wurtzite CdTe (No. 186), +1% uniaxial strain along [1-100] | DFT-PBE | lowest Γ-point phonon frequency excluding acoustic modes (imaginary reported as negative) 27.24 cm⁻¹
MnRu3B2C2 (No. 187) | SevenNet-l3i5 (machine-learned potential) | lowest Γ-point phonon frequency excluding acoustic modes (imaginary reported as negative) -237.7 cm⁻¹
CdSiN2 (No. 160), +1% biaxial strain in the (0001) plane | PET-MAD-S 1.6 (machine-learned potential) | lowest Γ-point phonon frequency excluding acoustic modes (imaginary reported as negative) 127.8 cm⁻¹
SnSiO4 (No. 3) | rigid-ion Morse (force field) | lowest Γ-point phonon frequency excluding acoustic modes (imaginary reported as negative) 23.59 cm⁻¹
Sc2Zn2CP2 (No. 187) | PET-OMAD-S (machine-learned potential) | lowest Γ-point phonon frequency excluding acoustic modes (imaginary reported as negative) 96.09 cm⁻¹
PbBeS2 (I4/mcm) | PET-OMat-S (machine-learned potential) | lowest Γ-point phonon frequency excluding acoustic modes (imaginary reported as negative) -57.89 cm⁻¹
GeSi5N8 (No. 6), -3.6% biaxial strain in the (100) plane, other dimensions held | DFT-r2SCAN | lowest Γ-point phonon frequency excluding acoustic modes (imaginary reported as negative) 144.0 cm⁻¹ | average electronic part of the relative permittivity 4.032 | directionally averaged long-wavelength refractive index 2.008
AlIn5NAs5 (No. 6) | MACE-MPA-0 (machine-learned potential) | lowest Γ-point phonon frequency excluding acoustic modes (imaginary reported as negative) -226.6 cm⁻¹
PdCoSi4 (P4/mmm) | PET-OMAD-S (machine-learned potential) | lowest Γ-point phonon frequency excluding acoustic modes (imaginary reported as negative) 145.2 cm⁻¹
Al5PAs2Sb2 (Cm) | MACE-MPA-0 (machine-learned potential) | lowest Γ-point phonon frequency excluding acoustic modes (imaginary reported as negative) 59.41 cm⁻¹
YAuOTe (No. 156) | MACE-MPA-0 (machine-learned potential) | lowest Γ-point phonon frequency excluding acoustic modes (imaginary reported as negative) 10.04 cm⁻¹
TaW2Mo3 (Pm) | EAM (force field) | lowest Γ-point phonon frequency excluding acoustic modes (imaginary reported as negative) 97.39 cm⁻¹